Calculated properties

HfCl4 adsorbed on a full inhibitor layer of pinacolborane (bound by HBpin + H* → BC6H12O2* + H2; 3.3 per nm²) on amorphous HfO2 with 6.7 OH per nm² (1.19 nm² cell) was studied in HSE06-D3(BJ)//r2SCAN+rVV10 (remark: not checked against measurements; one patch of a glass that a learned potential made), where its molecular ΔE$_{ads}$ (negative for binding) equals -0.52 eV.
MoCl5 adsorbed on a full inhibitor layer of 1,2-ethanedithiol (bound by ethanedithiol → C2H5S2* + ½ H2; 3.4 per nm²), less one molecule per cell, on clean W(110) surface (1.48 nm² cell) was studied in optB88-vdW//r2SCAN+rVV10 (remark: not checked against measurements; the inhibitors move aside, over an unknown barrier), where its molecular ΔE$_{ads}$ (negative for binding) equals -5.19 eV.
Within optB88-vdW//r2SCAN+rVV10, (cyclopentadienyl)tris(dimethylamido)zirconium adsorbed on a full inhibitor layer of butanethiol (bound by BuSH → C4H9S* + ½ H2; 5.6 per nm²), less one molecule per cell, on clean TiN(100) (1.78 nm² cell) (remark: not checked against measurements; its electronic state is in doubt; the reference layer relaxed to a lower form) is found to have a molecular ΔE$_{ads}$ (negative for binding) of -0.84 eV.
Methoxo(methyl)bis(methylcyclopentadienyl)hafnium adsorbed on dried amorphous SiO2, with strained, exposed Si and 1.4 free OH per nm² (1.45 nm² cell) was studied in r2SCAN+rVV10 (remark: not checked against measurements; one patch of a glass that a learned potential made; the slab has a lower form), where its molecular ΔE$_{ads}$ (negative for binding) equals -2.16 eV.
(cyclopentadienyl)trimethoxohafnium adsorbed on a full inhibitor layer of butanethiol (bound by BuSH → C4H9S* + ½ H2; 6.1 per nm²) on clean Cu(111) surface (1.48 nm² cell) was studied in rev-vdW-DF2//r2SCAN+rVV10 (remark: not checked against measurements), where its molecular ΔE$_{ads}$ (negative for binding) equals -0.39 eV.